Simulation summary

Q: What does HSE06 on r2SCAN geometries give for an O atom (bonded to 2 Ga and 1 Zn; to 2 Ga and 2 Zn without the defect; 2.93 Å from the defect) at interstitial H (charge +1; as a hydroxyl; nearest metals Zn at 2.6 Å, Zn at 2.6 Å, In at 2.8 Å, In at 2.9 Å and Ga at 3.2 Å) in underdense amorphous InGaZnO4 of density 5.24 g/cm³ (remark: such values missed their lab check; a learned potential made the glass)?
A: The ¹⁷O quadrupolar coupling constant C_Q is 5.98 MHz.